Simulation summary

MgRu2Ge [Cmcm, #63] was studied in DFT (r2SCAN), where its unscreened Drude plasma energy equals 4.73 eV, its minimum principal-axis bare plasma energy ħω_p,min equals 2.80 eV, its lowest plasmon energy ħω_pl equals 21.17 eV, its plasmonic FOM (−Re ε/Im ε) at 633 nm equals 0.16, its αs (opaque sample) equals 39 % and its T_vis of a 10 nm film equals 25 %. Within DFT (r2SCAN), Ti4NbCo3 [Pmmm] is found to have an unscreened Drude plasma energy of 4.29 eV, a minimum principal-axis bare plasma energy ħω_p,min of 3.65 eV, a lowest plasmon energy ħω_pl of 15.21 eV, an αs (opaque sample) of 40 %, a T_vis of a 10 nm film of 16 % and a width of the energy range where the principal components of Re ε differ in sign of 0.00 eV. YPtZn [Pnma, #62] was studied in DFT (r2SCAN), where its unscreened Drude plasma energy equals 4.06 eV, its minimum principal-axis bare plasma energy ħω_p,min equals 2.72 eV, its lowest plasmon energy ħω_pl equals 13.05 eV, its plasmonic FOM (−Re ε/Im ε) at 633 nm equals 0.23, its αs (opaque sample) equals 40 % and its T_vis of a 10 nm film equals 32 %. La2PtZn3Ge4 [P-4m2] was studied in DFT (r2SCAN), where its unscreened Drude plasma energy equals 3.95 eV, its minimum principal-axis bare plasma energy ħω_p,min equals 2.06 eV, its lowest plasmon energy ħω_pl equals 14.37 eV, its plasmonic FOM (−Re ε/Im ε) at 633 nm equals 0.17, its αs (opaque sample) equals 39 % and its T_vis of a 10 nm film equals 20 %. Heusler Ni2FeGa was studied in DFT (r2SCAN), where its unscreened Drude plasma energy equals 6.43 eV, its lowest plasmon energy ħω_pl equals 15.42 eV, its αs (opaque sample) equals 39 %, its T_vis of a 10 nm film equals 20 % and its avg. Im ε_inter for λ from 800 to 2500 nm equals 10. PtAuZn2 [I4/mmm, #139] was studied in DFT (r2SCAN), where its unscreened Drude plasma energy equals 7.78 eV, its minimum principal-axis bare plasma energy ħω_p,min equals 6.93 eV, its lowest plasmon energy ħω_pl equals 15.09 eV, its plasmonic FOM (−Re ε/Im ε) at 633 nm equals 1.1, its αs (opaque sample) equals 30 % and its T_vis of a 10 nm film equals 44 %. Sc2CuGa [Fm-3m, #225] was studied in DFT (r2SCAN), where its unscreened Drude plasma energy equals 3.45 eV, its lowest plasmon energy ħω_pl equals 13.69 eV, its αs (opaque sample) equals 50 %, its T_vis of a 10 nm film equals 30 % and its avg. Im ε_inter for λ from 800 to 2500 nm equals 25. Within DFT (r2SCAN), W5Mo [C2/m, #12] is found to have an unscreened Drude plasma energy of 7.37 eV, a lowest plasmon energy ħω_pl of 10.41 eV, an αs (opaque sample) of 38 %, a T_vis of a 10 nm film of 16 %, a width of the energy range where the principal components of Re ε differ in sign of 0.00 eV and an avg. Im ε_inter for λ from 800 to 2500 nm of 21.